DFT results

At the EAM (force field) level, TaPtAl [F-43m] (-2.4% uniaxial strain along [110]) shows an E<sub>strain</sub> of -12.46 meV per atom and a uniaxial stress (tension positive) of 2.938 GPa.
According to DFT-PBEsol, ordered Al<sub>0.75</sub>Ga<sub>0.25</sub>P<sub>0.5</sub>As<sub>0.5</sub> [Amm2] has a static dielectric constant of 11.7.
According to PET-MAD-S 1.6+D3(BJ) (machine-learned potential), BaSrSi [F-43m] has a cell volume per atom of 38.9 A^3/atom.
According to DFT (r2SCAN), Ag2ZnVTe4 [I-4] has a cell volume per atom of 30.2 A^3/atom.
According to OFR2, LaPt2ZnSi2 [P-3m1] has a N(E) within ~0.2 eV of E<sub>F</sub> of 0.448 states/eV per atom.
At the DFT (r2SCAN) level, TiHfGe [P4/nmm] shows an E<sub>form</sub> of -0.44 eV per atom.
According to optB88-vdW, MgMo<sub>2</sub>Si<sub>2</sub> [P4/mbm] has an E<sub>form</sub> of -0.17 eV per atom.
At the DFT (r2SCAN) level, NaOsF<sub>6</sub> [R-3] shows a maximum local spin moment of 1.672 μB.
At the hybrid DFT (HSE06) level, RbLi2As [R-3m] shows a theoretical lowest direct band-gap energy E<sub>dir</sub> of 1.023 eV.
According to DFT-PBEsol, CuPt-ordered GaAlAs2 [R3m] (-1.5% biaxial strain in the (0001) plane) has a cell volume per atom of 22.3 A^3/atom.
According to r2SCAN+D3(BJ), ordered K<sub>0.5</sub>Na<sub>0.5</sub>ZrO<sub>3</sub> [Cm] has a highest zone-center phonon frequency of the computed cell of 960.4 cm^-1.
According to DFT (r2SCAN), SrMg<sub>5</sub>P<sub>4</sub> [P-3m1] has a CBM effective mass of 0.47 m₀.
At the hybrid DFT (HSE06) level, BaAu<sub>3</sub>Si [Pm-3m] (remark: doubtful: the k-mesh, or the interpolation on it, may be too coarse) shows a N(E) within ~0.2 eV of E<sub>F</sub> of 0.328 states/eV per atom.
At the HSE12+SOC level, LuTi<sub>2</sub>Ga<sub>4</sub> [I4/mmm] (+1.2% uniaxial strain along [001]) shows a N(E) within ~0.2 eV of E<sub>F</sub> of 0.420 states/eV per atom, an E<sub>strain</sub> of 1.402 meV per atom and a uniaxial stress (tension positive) of 1.555 GPa.
At the DFT-PBEsol level, Sc<sub>4</sub>NiPt<sub>3</sub>Sb<sub>4</sub> [P-43m] shows a CBM effective mass of 0.89 m₀.
At the hybrid DFT (HSE06) level, Pd<sub>5</sub>GeP [P4/mmm] (remark: without LO-TO splitting) shows a maximum zone-center phonon frequency (no LO-TO splitting) of 342 cm^-1.
According to DFT (r2SCAN), MgCdInBi [Pmmm] (-2.4% uniaxial strain along [001]) has an a-axis lattice constant of 4.352 angstrom, a b lattice parameter of 4.491 angstrom, a unit-cell edge length c of 5.156 angstrom, a density ρ of 7.589 g/cm^3, an average nearest-neighbor distance of 3.127 angstrom and a minimum first-shell coordination distance d<sub>min</sub> of Cd of 3.127 angstrom.
According to r2SCAN+rVV10, Pb<sub>3</sub>Sn<sub>3</sub>Se<sub>2</sub>S<sub>4</sub> [P1] (remark: doubtful) has a CBM effective mass of 0.25 m₀.
According to HISS, RbBe2F5 [C2] (+2.25% shear strain between [001] and [010]) has a theoretical bandgap of 10.50 eV.
At the PBE0 level, K2NiF4-type calcium orthosilicate [I4/mmm] (+1% biaxial strain in the (100) plane) shows a lowest optical-branch frequency at the BZ center (negative for an imaginary mode) of 192.9 cm^-1.
At the WC level, caesium azide [P4/mmm] shows an E<sub>form</sub> of -0.19 eV per atom. As measured, CsN3 (I4/mcm) has a formation enthalpy of -2.4 kcal/mol, or -0.026 eV/atom (298 K).
At the rSCAN level, Cu<sub>2</sub>CdPbS<sub>4</sub> [I-42m] (remark: doubtful: it includes the strain energy of another functional's geometry) shows an E<sub>form</sub> of -0.45 eV per atom.
At the DFT (r2SCAN) level, ZrMnCoGe [F-43m] (remark: without LO-TO splitting) shows a maximum zone-center phonon frequency (no LO-TO splitting) of 259 cm^-1.
According to DFT (r2SCAN), ordered In<sub>0.6</sub>Ga<sub>0.4</sub>N [I-4m2] (remark: doubtful: two programs disagree under PBEsol) has an E<sub>form</sub> of -0.26 eV per atom.
According to MACE-MPA-0 (machine-learned potential), La<sub>2</sub>LuAlS<sub>6</sub> [R3] has an E<sub>form</sub> of -1.82 eV per atom.
At the PET-OMAD-S (machine-learned potential) level, Na<sub>2</sub>LiRhH<sub>6</sub> [Fm-3m] shows a cell volume per atom of 9.4 A^3/atom.
At the DFT-PBEsol level, TiSi3C4 [Pmm2] shows a transverse sound velocity v<sub>t</sub> of the polycrystalline aggregate of 5.570 km s⁻¹ and a θ<sub>D</sub> from the mean sound velocity of 831.6 K.
According to DFT (r2SCAN), potassium metaaluminate [P6<sub>3</sub>/mmc] has a density ρ of 3.660 g/cm^3, an average nearest-neighbor distance of 2.125 angstrom, an a-axis lattice constant of 2.933 angstrom, a unit-cell edge length c of 11.95 angstrom and a mean bond length between the Al site and its 6 nearest neighbours of 1.958 angstrom.
According to optB86b-vdW, ordered Ga<sub>0.75</sub>Al<sub>0.25</sub>P<sub>0.25</sub>As<sub>0.75</sub> [Pmm2] (-3% biaxial strain in the (001) plane) has a cell volume per atom of 21.8 A^3/atom.
At the DFT-PBEsol level, Sc2N [P63mc] shows a cell volume per atom of 15.7 A^3/atom.
According to DFT (r2SCAN), Ni<sub>2</sub>C [P-62m] has a N(E) within ~0.2 eV of E<sub>F</sub> of 0.358 states/eV per atom.
According to MS-PBEl, Ti3S2Se3Te [P3m1] (+1.8% shear strain between [11-20] and [1-100]) has a N(E) within ~0.2 eV of E<sub>F</sub> of 0.288 states/eV per atom.